[r²SCAN+rVV10//rev-vdW-DF2] MoBr₄* + H* → MoBr₃* + HBr* on the Si-terminated (101̄1) surface of hexagonal MoSi₂ (remark: the same calculation in rev-vdW-DF2 missed its lab check; the surface itself rearranges; only an estimate, as no saddle converged; further bonds break past the saddle): activation energy Ea (reference: reactants adsorbed separately) = 1.90 eV
[r²SCAN+rVV10] unpassivated Ta(110) surface, reaction NH2* → NH* + H* (ligand's decomposition on a metal; following NH3 → NH2* + H), 1.23 nm² cell: ZPE correction to Ea = -0.10 eV, ΔE_ZPE of the reaction = -0.08 eV
[r²SCAN] non-crystalline In–Ga–Zn oxide with [In]:[Ga]:[Zn] = 1:1:4, Zn atom (bonded to 4 O; 2.97 Å from the defect) at interstitial H (charge +1; as a hydroxyl; nearest metals Zn at 2.4 Å, Ga at 2.4 Å, Zn at 2.6 Å, In at 2.7 Å and Ga at 2.8 Å) (remark: such values missed their lab check; a learned potential made the glass; includes a lasting rearrangement of the glass): electric quadrupole interaction constant C_Q(⁶⁷Zn) = 11.4 MHz, EFG asymmetry parameter η = 0.45
[r²SCAN] wurtzite GaN, nearest-neighbor Hᵢ–Mn_Ga pair, in its lowest form at each charge (remark: not checked against measurements): charge-state +1 relaxation volume, Fermi level pinned to the valence band edge = 7.4 Å³, relaxation volume at charge +1, Fermi level at the bottom of the conduction band = 13.2 Å³, sensitivity of the defect formation energy to biaxial tensile strain in the (001) plane, charge state +1, electron chemical potential at the VBM = -128 meV/%, strain derivative of the defect formation energy for uniaxial stress along [100] (tensile strain positive), charge state +1, EF at the VBM, minimum over defect orientations = -89 meV/%, maximum strain derivative of the defect formation energy over orientations, uniaxial tension along [100], charge state +1, Fermi level at the VBM = -21 meV/%
[r²SCAN] regular Si-Si bond with added H and F near the interface of SiO2 on Si(001) (model 3), 1.6 Å into the Si from interface 1 (remark: one site in one model; one charge is only metastable; the defect moves or rebonds away from this site; its depth differs with its charge; the same calculation in HSE06 missed its lab check): thermodynamic transition level ε(+1/0) relative to the Si valence band maximum = -0.54 eV
[HSE06-D3(BJ)//r²SCAN+rVV10 with a ωB97M-V cluster correction] α-cristobalite SiO2(101) with 4.9 NH2 per nm², reaction N-H* + ZrCp(NMe2)3 → N-Zr(C5H5)(NMe2)2* + HNMe2 (first ligand exchange), 1.63 nm² cell (remark: r2SCAN+rVV10 missed its lab check on barriers; the surface is metastable, as it has a lower form): energy barrier relative to the adsorbed reactants = 0.52 eV, TS energy relative to isolated reactants = -0.44 eV, reverse activation energy relative to the adsorbed products = 0.67 eV, overall energy barrier including desorption (largest rise from any state to a subsequent one) = 0.52 eV
[DD-PBE0 on HSE06 geometries] wurtzite ZnO, nearest-neighbor F_O–Ag_Zn pair, charge +1, spin 1/2, about Cs symmetry: combined contribution of all silver atoms to the net spin magnetisation = 0.42 electrons, combined contribution of all fluorine atoms to the net spin magnetisation = 0.00 electrons, combined contribution of all oxygen atoms to the net spin magnetisation = 0.56 electrons, combined contribution of all zinc atoms to the net spin magnetisation = 0.02 electrons
[r²SCAN] Be-doped SiGe (F-43m, 7.3×10²⁰ cm⁻³, 3.12% of Ge sites substituted), ordered alloy, periodic array of neutral dopants, at the undoped r2SCAN lattice, no spin-orbit coupling (remark: not checked against measurements): valence band maximum minus Fermi energy for the pristine crystal with an equal number of holes in the rigid-band picture = 0.451 eV, DOS(EF) of the pristine host under equivalent rigid-band hole doping = 5.5e+21 per eV per cm³
[RPBE on r²SCAN geometries] interstitial Pt in amorphous Pd₈₀Si₂₀, relaxed from the largest voids, mean over sites (remark: not checked against measurements; a learned potential made the glass; some hops end in hardly any well): solution energy at the easiest hop's saddle against bulk Pt = 1.22 eV
[ωB97M-V/SMD//B3LYP-D4] aqueous-phase reaction of HF₂⁻ and NH₄⁺ with the silicon cluster model SiF₃-SiH₃ that breaks the Si–Si bond, 3 further explicit waters, etchant at 1 mol/L, its parts already together, associative path (remark: this method missed its lab check): ΔG at 25 °C from the separated reactants to the first transition state (Si–F bond formation with hydrogen transfer) = 18.4 kJ/mol, Gibbs free energy of the first intermediate (adduct) relative to the separated reactants at 25 °C = -9.2 kJ/mol, G_rel of the second TS (H transfer and Si–F bond formation, 25 °C, zero at the isolated reactants) = 10.1 kJ/mol, second-intermediate free energy referenced to the free reactants (adduct, 25 °C) = -2.6 kJ/mol, Gibbs energy of the third transition state relative to the separated reactants (Si-Si breaks and H transfer, 25 °C) = 48.8 kJ/mol, Gibbs energy ΔG of the post-reactive complex relative to the reactants at infinite separation (25 °C) = -157.3 kJ/mol
[r²SCAN+rVV10] shorted metal-ferroelectric-metal structure of Pca2_1 Hf₀.₅Zr₀.₅O₂(001) with W(110) as top and bottom electrodes, 8 cation planes thick, ordered alloy, bcc W strained to fit the film, abrupt single-domain model, polarization counted from cubic fluorite, with Sc in place of all the outermost cations and 1/2 O removed for each outermost cation at its top interface, polarized away from the top interface (remark: not checked against measurements): internal electric field along the film normal (positive along the polarization) = -2.1 MV/cm
[DD-PBE0 on r²SCAN geometries] interstitial Ni atom in amorphous hydrogenated silicon carbonitride, a-SiCN:H, containing 21 at.% H, mean over cells' lowest sites (remark: not checked against measurements; the glass is a bond-switching model; the guest binds to a flaw of the glass in some cells; charge or spin leaves the guest in some cells): (+3/+2) level relative to the valence band maximum = 0.52 eV
[r²SCAN+rVV10] (110)-oriented InP with a clean surface, etch step CH3F(g) → CH3 (on 1 P) + F (on 1 In) (CH3F breaking its C-F bond), 1.47 nm² cell: net Bader charge on the reacting In atom at the saddle point = 1.11 e, net Bader charge on the reacting C atom at the saddle point = 0.14 e, net Bader charge on the reacting F atom at the saddle point = -0.66 e
[r²SCAN-D4//ωB97X-D3(BJ)] gas-phase silylation Ni(acac)2 + SiH₂Cl₂ = Ni(SiHCl₂)(acac) + Hacac, Hacac: acetylacetone (enol), acac: acetylacetonate (remark: not checked against measurements; a ground state's spin is unsure; an atom bridges the metal and another atom in the product): enthalpy of reaction at 298 K = 102.8 kJ/mol
[HSE06-D3(BJ) on r²SCAN+rVV10 geometries] one Ne atom on free-standing graphene with a single C vacancy, at the transition state for passing through (remark: a lower path may be missing): net spin moment = 2 μB, size of the largest atomic magnetic moment antiparallel to the main moment, integrated over its PAW sphere = 0.22 μB, max. local moment magnitude (PAW sphere) = 0.63 μB
[r²SCAN molecular dynamics] Si(111), with one H on each top Si atom, then modified (H replaced by I: 5.2 per nm²), recoil ejection of SiI from the surface, kick along the outward normal to the group SiI as a whole, which has 3 Si-Si bonds to the surface and whose Si lies 2.45 Å below the highest atom, 1.15 nm² cell at 0 K, one trajectory after a recoil of 29.17 eV: off-normal flight angle at the point of Si escape = 1 °, in-plane Ek of the Si recoil as it escapes the surface = 0.00 eV, slab kinetic energy as the Si atom clears the surface = 1.23 eV, largest slab-atom displacement at the moment the ejected Si comes clear = 0.29 Å
[r²SCAN+rVV10] Ce-substituted Pca2₁ HfO₂, 12.5% of cation sites, (111) film at +2% biaxial strain, one quasi-random Hf28Ce4O64 cell, uniform polarization reversal through the tetragonal structure (remark: not checked against measurements): switching barrier Eb = 45.8 meV per formula unit, energy offset of the reversed-polarization state from the starting state, without dopant migration = -2.5 meV per formula unit, ferroelectric polarization Ps along c, half of the total reversal 2P_s = 43.5 μC/cm², out-of-plane component of the spontaneous polarization (Ps) = 24.8 μC/cm²
[PBEsol] N diffusion along the Σ13 (31-40)[0001] symmetric tilt grain boundary in hcp Ru (remark: the same calculation in r2SCAN missed its lab check): N interstitial migration barrier along [0001] = 0.58 eV, N interstitial migration barrier along [57̄20] = 1.91 eV
[LAK with a full core hole on r²SCAN geometries] amorphous GaZnO_x (Ga/Zn = 1/5), O atom (neighbours Ga at 1.88 Å (which has 4 O), Zn at 1.93 Å (4 O), Zn at 2.09 Å (4 O), Zn at 2.10 Å (4 O); 1.54 Å from the defect) at an O vacancy (charge +2; the missing O was bonded to 1 Ga and 3 Zn; nearest metals Zn at 1.8 Å, Zn at 2.1 Å, Zn at 2.3 Å, Ga at 2.5 Å and Zn at 3.2 Å), 1 eV broadening, energy scale calibrated to ZnO's measured peak (remark: such values missed their lab check; a learned potential made the glass): O K-edge absorption onset at a cross section of 0.25 Mb = 532.19 eV, spectral centroid Ec of the oxygen K-edge absorption in the range 528 to 548 eV = 538.61 eV, E_peak (O K-edge XAS, peak 1 of 2) = 534.3 eV, energy of the 2nd of 2 maxima in the oxygen K-edge X-ray absorption spectrum = 540.6 eV
[binary-encounter-Bethe (BEB) theory on G0W0 levels//ωB97X-D3(BJ)] gaseous Sb(SiMe3)Cl2, name: dichloro(trimethylsilyl)antimony (remark: not checked against measurements): Maxwellian-averaged ionization rate coefficient at an electron temperature of 2 eV = 7.8e-16 m³/s, Maxwellian-averaged ionization rate coefficient at an electron temperature of 3 eV = 6.1e-15 m³/s, Maxwellian-averaged ionization rate coefficient at an electron temperature of 5 eV = 3.8e-14 m³/s, Maxwellian-averaged ionization rate coefficient at an electron temperature of 10 eV = 1.9e-13 m³/s
[LAK on r²SCAN geometries] non-crystalline In–Ga–Zn oxide with [In]:[Ga]:[Zn] = 1:3:6, O atom (bonded to 1 Ga and 3 Zn; to 3 Zn without the defect; 2.62 Å from the defect) at interstitial H (charge -1; as a hydroxyl; nearest metals Zn at 2.5 Å, Ga at 2.5 Å, Zn at 2.5 Å, Ga at 2.7 Å and Zn at 3.0 Å) (remark: such values missed their lab check; a learned potential made the glass; metals trap two of the electrons, and in HSE06 such forms are almost never as stable as charge +1; includes a lasting rearrangement of the glass; the sign means little, as η is near 1): ¹⁷O quadrupolar coupling constant C_Q = -2.57 MHz
[LAK ΔSCF on r²SCAN geometries] InGaZnO₄ in the amorphous state, Zn atom (with a share of the trapped electrons; neighbours O at 2.01, 2.09, 2.30 and 2.31 Å; nearest metal Ga at 2.40 Å; 1.72 Å from the defect) at an O vacancy holding one H (charge -1; as H on metal; the missing O was bonded to 1 In, 1 Ga and 1 Zn; nearest metals Ga at 1.7 Å, Zn at 1.7 Å, In at 2.4 Å, Ga at 2.6 Å and In at 2.9 Å) (remark: not checked against measurements; a learned potential made the glass; it may ionize in a larger cell; metals trap two of the electrons, and in HSE06 such forms are almost never as stable as charge +1; without the cell's charged background, about 0.2 eV higher per unit of positive charge): Zn 2p XPS binding energy shift vs. the mean over Zn atoms in the defect-free film = -0.30 eV
[PBEsol ΔSCF on HSE06 geometries] amorphous Al2O3 on amorphous InGaZn4O7, O atom (bonded to 1 H at 0.97 Å and 3 Al at 1.98 to 2.10 Å; bonded to the added H; 1.7 Å into the amorphous Al2O3 from the interface) at an O vacancy with added 2 H (charge +4; 0.1 Å into the amorphous InGaZn4O7 from the interface) in a stack (remark: atoms' shifts narrowly missed their lab check; one small model of the interface; includes a wider rearrangement of the stack; the passivant doesn't stay bonded at the defect): EB − ⟨EB⟩ for O 1s (average taken inside the amorphous Al₂O₃ without the defect) = 2.60 eV, initial-state contribution to the O 1s core-level shift relative to the mean line position inside defect-free amorphous Al₂O₃ = 2.52 eV, core-hole screening part of the oxygen 1s XPS peak shift from the mean position inside the defect-free amorphous Al₂O₃ layer = 0.08 eV
[PBEsol (partly with r²SCAN force constants) + T-matrix and Boltzmann transport] 3C-SiC, Co_C center, charge +2, 1 unpaired electron, Co relaxed off the site, like an interstitial beside a vacancy, no free-carrier scattering, 1e20 defects/cm³ (remark: the same calculation in r2SCAN missed its lab check on dopants that give free carriers; the defect's scattering is probably a little low; leaves out scattering by the defect's spin or reorientation; from a small supercell, whose images affect the defect strongly; the force constants are rough; sensitive to a small gap between the defect's levels): average rate of phonon scattering by defects at 2 THz from bond-stiffness changes alone = 0.77 ns⁻¹, average rate of phonon scattering by defects at 3 THz from bond-stiffness changes alone = 5.6 ns⁻¹, average rate of phonon scattering by defects at 4 THz from bond-stiffness changes alone = 36 ns⁻¹, average rate of phonon scattering by defects at 6 THz from bond-stiffness changes alone = 210 ns⁻¹, average rate of phonon scattering by defects at 8 THz from bond-stiffness changes alone = 180 ns⁻¹, average rate of phonon scattering by defects at 12 THz from bond-stiffness changes alone = 150 ns⁻¹